{"compound": "TaWS4", "space_group": "P1", "method": "r2SCAN", "calculated band gap [eV]": 0.00}
{"compound": "SnTe₃", "space_group": "P4/mmm", "method": "HSE06", "remark": "without LO-TO splitting", "highest zone-center phonon frequency [cm⁻¹]": 143}
{"compound": "ordered Sc₀.₅In₀.₅N", "space_group": "P4/nmm", "method": "LDA", "volume [Å³ per atom]": 11.5}
{"compound": "MgSnCl₆", "space_group": "R3̄", "method": "r2SCAN", "calculated smallest direct gap [eV]": 2.862}
{"compound": "ilmenite-type LiNbO3", "space_group": "R-3", "system": "+1% biaxial strain in the (11-20) plane", "method": "PBEsol+DMFT", "largest lasting moment of a d shell in the paramagnet [μB]": 0.000, "largest instantaneous moment of a d shell [μB]": 1.365}
{"compound": "ZrAu₃", "space_group": "P6₃/mmc", "method": "optB86b-vdW", "formation energy [eV per atom]": -0.46}
{"compound": "ordered Ge₀.₇₅Si₀.₂₅C", "space_group": "Pm", "method": "r2SCAN", "remark": "without LO-TO splitting", "highest zone-center phonon frequency [cm⁻¹]": 1063}
{"compound": "ordered MnIn₀.₅Ga₀.₅", "space_group": "P4/mmm", "method": "HSE06", "calculated band gap [eV]": 0.00}